[LAK on r2SCAN geometries] amorphous InGaZnO4 (cooled at 270 K/ps), Zn atom (bonded to 4 O; 3.89 Å from the defect) at an O vacancy holding one H (charge +1; as H on metal; the missing O was bonded to 2 In, 1 Ga and 1 Zn; nearest metals Ga at 1.8 Å, In at 2.2 Å, In at 2.3 Å, Zn at 2.4 Å and In at 3.6 Å) (remark: such values missed their lab check; a learned potential made the glass): quadrupole coupling C_Q of ⁶⁷Zn = 27.5 MHz